DFT results

* As2O6Se [Ccce]: hybrid DFT (HSE06) computed energy gap 2.6 eV